{"formula": "Al2NbO5", "sg": "P-1, triclinic", "xc": "r2SCAN meta-GGA", "average volume per atom [A^3/atom]": 9.9}
{"formula": "Sc7N", "sg": "P63/mmc", "xc": "r2SCAN meta-GGA", "ΔH_f [eV/atom]": -0.52}
{"formula": "Nb10V14GaSn7H2", "sg": "Pmm2, orthorhombic", "xc": "r2SCAN meta-GGA", "largest atom-resolved magnetic moment [μ_B]": 1.55, "magnetisation μ_0M [T]": 0.00, "spin polarization ratio at the Fermi energy (absolute value) [%]": 3}
{"formula": "Y2ScH6", "sg": "I4/mmm, tetragonal", "xc": "r2SCAN meta-GGA", "average volume per atom [A^3/atom]": 10.8}
{"formula": "KLi3Ti2F12", "sg": "R-3c, rhombohedral", "xc": "r2SCAN meta-GGA", "calculated band-gap energy [eV]": 5.46}
{"formula": "HfNi3H", "sg": "Pm-3m, cubic", "xc": "r2SCAN meta-GGA", "average volume per atom [A^3/atom]": 10.7}
{"formula": "GaVO3", "sg": "C2/m, monoclinic", "xc": "r2SCAN+U", "remark": "the magnetic order is undecided", "net magnetization [μB/atom]": 0.00}
{"formula": "VPd6Ag", "sg": "Fm-3m, cubic", "case": "double counting: fixed, bands: pbesol, kelvin: 600", "xc": "PBEsol+DMFT at 600 K with a fixed double counting", "smaller of the magnetic-ion shares of the valence and conduction band edge states in DMFT, taken as 0 when no gap exists or a wide band sets it [%]": 0.00}